Crystal	Symmetry	System	Functional	Remark	Result	measured
rutile TiO2	P42/mnm	Co on Ti's site	r2SCAN with HSE06 band edges	not converged with the cell's size; less sure for a partly filled d or f shell; the host's gap is unsure; this method missed its lab check	transition level above valence band (-2/-3) 3.04 eV; transition level below conduction band (-2/-3) 0.34 eV	-
Al4Sb3As	P-43m	La_Al center, an ordered alloy	G₀W₀@r2SCAN + r2SCAN+rVV10 relaxation energies	not converged with the cell's size; spin-orbit coupling matters here, and is left out; less sure for a partly filled d or f shell; a charge may not be stable; not checked against measurements	transition level above valence band (+1/0) -0.04 eV	-
HfZrO4 (hafnium zirconate)	Cmmm	Cd_Hf center	r2SCAN with HSE06 band edges + a polaron self-interaction correction	the host's gap may be too narrow	transition level above valence band (-1/-2) 0.85 eV; transition level below conduction band (-1/-2) 4.44 eV	-
hexagonal lanthanum sesquioxide	P-3m1	V_O-Y_La associate, in its lowest form at each charge	HSE06	not checked against measurements	transition level above valence band (+1/0) 4.16 eV; pressure coefficient of the transition level's height above the valence band (+1/0) 15 meV/GPa; pressure coefficient of the transition level's depth below the conduction band (+1/0) -10 meV/GPa	-
wurtzite gallium mononitride	-	Cd_Ga-As_N associate, in its lowest form at each charge	DD-r2SCAN	the pair may not be bound; its two charges lie on unlike sites or axes; not checked against measurements	transition level above valence band (0/-1) 1.82 eV; pressure coefficient of the transition level's height above the valence band (0/-1) 9 meV/GPa; pressure coefficient of the transition level's depth below the conduction band (0/-1) 28 meV/GPa	-
Au adatom on freestanding 1L-WSe2 (2H, biaxial strain ε = +4%)	-	-	rev-vdW-DF2	its spin or shape changed in this method; such values missed their lab check	transition level above valence band (+1/0) 0.02 eV; transition level below conduction band (+1/0) 1.07 eV; transition level relative to the vacuum level (+1/0) -5.40 eV; transition level above valence band (0/-1) 1.16 eV; transition level below conduction band (0/-1) -0.07 eV; transition level relative to the vacuum level (0/-1) -4.26 eV	-
zinc blende ZnS	-	Li_Zn center	r2SCAN with HSE06 band edges + a polaron self-interaction correction	may be too deep; the host's gap may be too narrow; this method missed its lab check	transition level above valence band (0/-1) 0.21 eV; transition level below conduction band (0/-1) 3.17 eV	ZnS (phase not stated): defect level above the valence band 150 meV (for Li, acceptor)
zinc blende ZnSe	-	V_Zn center, in its lowest form at each charge	HSEsol	not checked against measurements	transition level above valence band (-1/-2) 0.63 eV; pressure coefficient of the transition level's height above the valence band (-1/-2) -4 meV/GPa; pressure coefficient of the transition level's depth below the conduction band (-1/-2) 71 meV/GPa	-
α-Al2O3	R-3c	C on Al's site next to Si on Al's site, in its lowest form at each charge	r²SCAN	not checked against measurements	transition level above valence band (+1/0) 3.95 eV; pressure coefficient of the transition level's height above the valence band (+1/0) 6 meV/GPa; pressure coefficient of the transition level's depth below the conduction band (+1/0) 43 meV/GPa	-
Zr_W in free-standing monolayer 2H-WTe2	-	-	dielectric-dependent range-separated hybrid r2SCAN	a charge is only barely stable; such values missed their lab check	transition level above valence band (+1/0) 0.12 eV; transition level below conduction band (+1/0) 1.78 eV; transition level relative to the vacuum level (+1/0) -5.08 eV	-
monoclinic HfO2	P21/c	Mg on Hf's site next to W on Hf's site, in its lowest form at each charge	HSE06	not checked against measurements	transition level above valence band (0/-1) 3.30 eV; pressure coefficient of the transition level's height above the valence band (0/-1) 11 meV/GPa; pressure coefficient of the transition level's depth below the conduction band (0/-1) -10 meV/GPa	-
Aurivillius-phase strontium bismuth tantalum oxide	Cmc2_1	Ir_Ta center	r2SCAN with HSE06 band edges	spin-orbit coupling matters here, and is left out; a charge may not be stable; less sure for a partly filled d or f shell; the carriers may be the host's own; the host's gap is unsure	transition level above valence band (+4/+3) 0.41 eV; transition level below conduction band (+4/+3) 3.35 eV	-
C	Fd-3m	Al on C's site next to interstitial H, net spin 1 μB at charge -1 and 0 μB at charge -2	r²SCAN	the pair isn't bound at some charges; this method missed its lab check	transition level above valence band (-1/-2) 4.31 eV; transition level below conduction band (-1/-2) 0.04 eV	-
HfSiO4	I41/amd	W on Si's site	G₀W₀@r2SCAN + r2SCAN relaxation energies	spin-orbit coupling matters here, and is left out; less sure for a partly filled d or f shell; an unsure finite-size correction; the host's gap may be too narrow; not converged with the cell's size; not checked against measurements	transition level above valence band (-3/-4) 6.69 eV	-
4H-carborundum	-	complex of a carbon vacancy and a substitutional vanadium impurity at the silicon site, in its lowest form at each charge	HSEsol	the spin is unsure; not checked against measurements	transition level above valence band (0/-1) 1.70 eV; pressure coefficient of the transition level's height above the valence band (0/-1) -3 meV/GPa; pressure coefficient of the transition level's depth below the conduction band (0/-1) 5 meV/GPa	-
rhombohedral barium metatitanate	R3m	N_i center	DD-RSH-CAM	a lower state may be missing; an unsure finite-size correction; this method missed its lab check	transition level above valence band (+5/+3) 1.48 eV; transition level below conduction band (+5/+3) 3.71 eV	-
low quartz (silicon(IV) oxide)	-	As_Si-Al_Si associate, net spin 1 μB at charge -1 and 0 μB at charge -2	DD-r2SCAN	one charge is never the lowest (negative U); the pair isn't bound at some charges	transition level above valence band (-1/-2) 7.30 eV; transition level below conduction band (-1/-2) 3.28 eV	-
Ga3AlP4	P-43m	H_i center, an ordered alloy	HSE06	a lower state may be missing	transition level above valence band (+1/-1) 1.29 eV; transition level below conduction band (+1/-1) 1.00 eV	-
InGaZnO4 (indium gallium zinc oxide)	P2/m	N_O-Li_Zn associate, with its cations ordered, on the O site with 2 Ga + 2 Zn neighbours at a mean 2.03 Å, net spin 1 μB at charge +3 and 2 μB at charge +2, in a metastable form at charge +3	HSE06	it has rearranged away from the named sites; one charge is never the lowest (negative U); one charge would lose its carrier to a band	transition level above valence band (+3/+2) -0.08 eV; transition level below conduction band (+3/+2) 3.10 eV	-
rutile germanium(IV) oxide	-	Cu_Ge center, net spin 4 μB at charge +1 and 3 μB at charge 0	HSE06	-	transition level above valence band (+1/0) 0.06 eV; transition level below conduction band (+1/0) 3.72 eV	-
cubic Dy2O3	-	substitutional Au on the Dy site, on the 24d site with 6 O neighbours at a mean 2.28 Å	r2SCAN with HSE06 band edges	spin-orbit coupling matters here, and is left out; less sure for a partly filled d or f shell; may be too deep; the host's gap may be too narrow	transition level above valence band (0/-2) 2.74 eV; transition level below conduction band (0/-2) 2.71 eV	-
1T-hafnium(IV) sulfide	-	Ti_i center	r2SCAN+rVV10 with HSE06 band edges	a lower state may be missing; less sure for a partly filled d or f shell; a charge may not be stable	transition level above valence band (+3/+2) 0.90 eV; transition level below conduction band (+3/+2) 0.95 eV	-
InAlP2	P-4m2	Pb_In center	G₀W₀@r2SCAN + r2SCAN relaxation energies	spin-orbit coupling matters here, and is left out; not converged with the cell's size; not checked against measurements	transition level above valence band (+1/0) 1.54 eV; transition level above valence band (0/-1) 1.96 eV	-
h-boron nitride	P6_3/mmc	V_N center, net spin 0 μB at charge +1 and 1 μB at charge 0	HISS	this method missed its lab check	transition level above valence band (+1/0) 3.89 eV; transition level below conduction band (+1/0) 2.37 eV	-
cubic gallium monoarsenide	-	V_As-S_As associate, net spin 1 μB at charge +1 and 0 μB at charge 0	DD-r2SCAN	one charge is never the lowest (negative U)	transition level above valence band (+1/0) 0.40 eV; transition level below conduction band (+1/0) 0.95 eV	-
galena (lead monosulfide)	-	Ni_i center	HSE06	a lower state may be missing; spin-orbit coupling matters here, and is left out; less sure for a partly filled d or f shell; this method missed its lab check	transition level above valence band (+1/0) 0.71 eV; transition level below conduction band (+1/0) 0.09 eV	PbS (Fm-3m): defect level below the conduction band 0.03 eV (for Ni, donor, interstitial, Hall effect)
AlSb	-	bismuth-for-aluminum substitution	G₀W₀@r2SCAN + r2SCAN+rVV10 relaxation energies	spin-orbit coupling matters here, and is left out; not converged with the cell's size; not checked against measurements	transition level above valence band (+1/0) 0.76 eV	-
BiSbTe3	P2/m	Zn_Bi center, an ordered alloy	HSE06 + a hydrogenic model with r2SCAN's band mass	an unsure finite-size correction; spin-orbit coupling matters here, and is left out; this method missed its lab check	transition level above valence band (0/-1) 0.00 eV; transition level below conduction band (0/-1) 0.63 eV	-
ζ-diniobium pentoxide	-	Ni_Nb center	r2SCAN with HSE06 band edges	less sure for a partly filled d or f shell; the host's gap is unsure; this method missed its lab check	transition level above valence band (+3/+2) 0.82 eV; transition level below conduction band (+3/+2) 3.24 eV	-
extra tin atom in organosilicate glass (SiCOH) with one methyl group per three Si	-	mean over cells' lowest sites	HSE06 on r2SCAN geometries	not checked against measurements; the glass is a bond-switching model	transition level above valence band (+2/+1) 2.77 eV; transition level above valence band (+1/0) 3.65 eV	-
Sb substitutional at the Se site of freestanding single-layer GaSe	-	-	dielectric-dependent range-separated hybrid r2SCAN	such values missed their lab check	transition level above valence band (+1/0) 0.69 eV; transition level below conduction band (+1/0) 3.04 eV; transition level relative to the vacuum level (+1/0) -6.10 eV; transition level above valence band (0/-1) 1.57 eV; transition level below conduction band (0/-1) 2.17 eV; transition level relative to the vacuum level (0/-1) -5.23 eV	-
N on O's site in amorphous In-Ga-Zn oxide (In:Ga:Zn = 2:3:1)	-	at an O site originally bonded to Ga at 1.81 Å, Ga at 1.87 Å, In at 2.25 Å	HSE06	a learned potential made the glass; not checked against measurements, and a related check on crystals missed; one site in one model	transition level above valence band (+1/-1) 1.58 eV	-